PET-OMAD-S (machine-learned potential) predicts that CaGaSiN (space group P4/nmm) has an average volume per atom of 16.6 Å3/atom.
DFT-HSE06 predicts that tetragonal Hf₂CB (space group P4/nmm) has an average volume per atom of 13.2 Å3/atom.
DFT-PBEsol gives Ti3Nb2AlRu6 (space group C2/m) an average volume per atom of 14.4 Å3/atom.
N12 gives cubic ZrPtNi₄ (space group F4̄3m) an average volume per atom of 12.6 Å3/atom.
DFT-r2SCAN predicts that tetragonal NbAu (space group P4/nmm) has an average volume per atom of 17.7 Å3/atom.
optB88-vdW predicts that monoclinic TiPt₂S₂Se₄ (space group Cm) has an average volume per atom of 21.4 Å3/atom.
PET-MAD-S 1.6+D3(BJ) (machine-learned potential) gives tetragonal Rb₂CdF₂Cl₂ (space group I4/mmm) (at p = 3 GPa) an average volume per atom of 21.5 Å3/atom.
BEEF-vdW predicts that orthorhombic Sc₂HfTe₄ (space group Cmmm) (+2% equibiaxial strain in (001)) has an average volume per atom of 29.3 Å3/atom.
DFT-r2SCAN gives tetragonal Zr₂CuAl₂ (space group P4/mbm) an average volume per atom of 18.1 Å3/atom.
SevenNet-0 (machine-learned potential) predicts that CuMg3Zn2 (space group Amm2) has an average volume per atom of 18.1 Å3/atom.
OFR2 predicts that tetragonal PtRh₄Ti₅ (space group P4/mmm) has an average volume per atom of 14.8 Å3/atom.
PBEsol+D3 gives monoclinic Ga₂Si₂O₇ (space group C2/m) an average volume per atom of 10.4 Å3/atom.
DFT-PBEsol predicts that monoclinic AgCuGa₂S₂Te₂ (space group C2) has an average volume per atom of 23.6 Å3/atom.
N12 predicts that rhombohedral SnHgS₂ (space group R3̄m) has an average volume per atom of 27.1 Å3/atom.
PET-OMat-S (machine-learned potential) gives trigonal SnSiGe₂ (space group P3m1) an average volume per atom of 25.9 Å3/atom.
r2SCAN+rVV10 predicts that tetragonal CuNi₂Co₃ (space group P4/mmm) has an average volume per atom of 10.7 Å3/atom.